Q: What does r2SCAN meta-GGA give for Ti2CdC (P63/mmc)?
A: The ħω_ph at 50% of cumulative ρ(77 K) is 12 meV.